[rVV10] γ-H4NI, 2D sheet, 1 layer: valence band maximum below the vacuum level = 6.67 eV
[r²SCAN] wolframite-type ScNbO4, (010) surface, 11.3 Å film: valence band maximum below the vacuum level = 7.34 eV
[GGA-PBEsol] monoclinic Sr2Mn2SnO8 (C2/m), (110) surface, 5.2 Å film: valence band maximum below the vacuum level = 4.04 eV
[HSE] rhombohedral CaAgF3 (R3c), (11-20) surface, 5.9 Å film: valence band maximum below the vacuum level = 7.01 eV
[HISS] RaBe2P2 (I4/mmm), (100) surface, 5.6 Å film: valence band maximum below the vacuum level = 4.24 eV
[HSE03] monoclinic Na3HoCl6 (P2_1/c), (010) surface, 3.6 Å film: valence band maximum below the vacuum level = 7.39 eV
[HSE] tetragonal ordered InAs0.5Sb0.5 (I-42d), (110) surface, 11.2 Å film: valence band maximum below the vacuum level = 5.04 eV
[TASK] MgSbSe2Br (C2/m), (010) surface, 7.9 Å film: valence band maximum below the vacuum level = 6.05 eV
[vdW-DF2] ScAuSnS2Se (Cmcm), (010) surface, 14.0 Å film: valence band maximum below the vacuum level = 5.31 eV
[HSE] tetragonal BaSr3Sb2O (I4mm), (100) surface, 5.0 Å film: valence band maximum below the vacuum level = 2.61 eV
[HSE] orthorhombic RbLi2F3 (Immm), (100) surface, 9.6 Å film: valence band maximum below the vacuum level = 8.27 eV
[r²SCAN] orthorhombic Ga2AlPAs2 (Imm2), (010) surface, 11.9 Å film: valence band maximum below the vacuum level = 5.43 eV
[r²SCAN] orthorhombic YFBr2 (Immm), 2D sheet, 1 layer: valence band maximum below the vacuum level = 7.78 eV
[r2SCAN+D4] BiSbTe3 (R3m), sheet, 2 layers (remark: doubtful): valence band maximum below the vacuum level = 5.00 eV
[WC] orthorhombic Hg2ZnS3 (Cmc2_1), (010) surface, 10.5 Å film: valence band maximum below the vacuum level = 5.67 eV
[LDA] GaAl4PAs4 (Cm), (010) surface, 6.0 Å film: valence band maximum below the vacuum level = 5.53 eV